Calculated properties

calcium zinc fluoride (CaZn2F6) in P-31m by r2SCAN shifted to the HSE06 gap -> absorption threshold for vertical transitions at α = 1 μm⁻¹ 8.00 eV, calculated absorption threshold measured from the band-gap energy 0.74 eV, absorption threshold for vertical transitions at α = 10 μm⁻¹ 8.98 eV, linear absorption coefficient (direct transitions, 589 nm) 0.00 per μm, ideal PCE at 0.5 μm absorber thickness (direct transitions only) 0.0 %